Zr2VC [P63/mmc], (11-20) surface, 6.4 Å film by PBEsol+DMFT -> largest paramagnetic-state d-shell local moment at long times 2.231 μ_B, largest instantaneous d-shell magnetic moment 2.797 μ_B
BaZnAlSi2 [No. 119] by LDA -> calculated energy gap 0.00 eV